A surface Mo atom (bonded to 10 Mo, and to C of the adsorbate; 0.1 Å above the adsorbate-free surface's top heavy atom; one of 2 alike) beside intact adsorbed C2H2 on bare Mo(110) surface (coverage 0.89 per nm²) was studied in PBEsol ΔSCF on r2SCAN+rVV10 geometries, where its Mo 3d5/2 BE (vs. EF, one-point calibration to experiment) equals 227.76 eV and its Mo 3d5/2 core-level shift with respect to the substrate line equals -0.13 eV.